Calculated properties

compound, space group, theory, softest optical mode frequency at q = 0 (negative if unstable) [cm⁻¹]
C4HfSiTi2, P3m1, PBEsol, 72.45